Simulation summary

Ba4Si3GeO12 [P1]
functional: MACE-MPA-0 (machine-learned potential)
transverse speed of sound in a polycrystal: 2.517 km/s
elastic Debye temperature: 324.1 K

tetragonal La3MgN [P4/mmm, tetragonal], on the lattice of La3ZnN
functional: GGA-PBEsol
density of states within about 0.2 eV of the Fermi level: 0.752 states/eV per atom
Drude plasma energy (mean over directions): 4.353 eV
Drude plasma energy (in the basal plane): 4.686 eV
Drude plasma energy (along c): 3.595 eV
resistivity times mean free path, ρλ (mean over directions): 13.10 10⁻¹⁶ Ω m²
resistivity times mean free path, ρλ (in the basal plane): 11.04 10⁻¹⁶ Ω m²